InAl2N3 (space group Cc), evaluated at temperature T = 600 K
functional: DFT-r2SCAN
median mean free path of heat carriers: 160 nm
median group velocity of heat-carrying phonons: 4.4 km s⁻¹
κ-weighted median phonon relaxation time: 36 ps

Zn4OS3 (space group P-43m), evaluated at temperature T = 300 K
functional: DFT-r2SCAN
median mean free path of heat carriers: 240 nm
median group velocity of heat-carrying phonons: 2.9 km s⁻¹
κ-weighted median phonon relaxation time: 87 ps

CaRu2O6 (space group P-31m), evaluated at temperature T = 600 K
functional: DFT-r2SCAN
median mean free path of heat carriers: 10 nm
median group velocity of heat-carrying phonons: 2.8 km s⁻¹
κ-weighted median phonon relaxation time: 3.5 ps

Ba4YbRu3O12 (space group Cm), evaluated at temperature T = 600 K
functional: DFT-r2SCAN
median mean free path of heat carriers: 6.0 nm
median group velocity of heat-carrying phonons: 2.3 km s⁻¹
κ-weighted median phonon relaxation time: 2.5 ps